Computed values

According to r2SCAN+rVV10, CsPrHgSe3 (Cmcm) has a Cs-site Vzz of 3.53 ×10²¹ V/m², a cesium electric field gradient (EFG) asymmetry parameter of 0.00, a Cs quadrupolar coupling constant CQ (absolute value) of 0.293 MHz and a highest NQR transition frequency for Cs of 0.063 MHz. According to r²SCAN, Ca3Ga2 (Immm) has a Ga-site Vzz of 7.75 ×10²¹ V/m², a gallium electric field gradient (EFG) asymmetry parameter of 0.51, a Ga quadrupolar coupling constant CQ (absolute value) of 32.0 MHz and a highest NQR transition frequency for Ga of 16.7 MHz.